First-principles data

Within vdW-DF-C09, a neutral Ga-on-P antisite (site 2 of 6) in Ga₇P₆Sb [R3m] (42 atoms per supercell) (remark: doubtful: the moment doesn't fit the electron count, so bands are partly filled on this k-mesh) is found to have a total spin moment ms of the cell of 0.558 μB and a largest local magnetic moment (spin contribution) of 0.104 μB.

A neutral Ga-on-P antisite (site 2 of 3) in Ga4P3Sb [R3m] (32-atom cell, from the pure elements) was studied in r²SCAN (remark: doubtful), where its energy of formation equals 2.12 eV.

Within r²SCAN+SOC, the (110) surface of MgTi2Nb [P4/mmm] (7.0 Å film) is found to have a workfunction of 4.24 eV.

Rb2YScS4 [P-3m1] was studied in HSE, where its cell volume per atom equals 25.8 Å3/atom.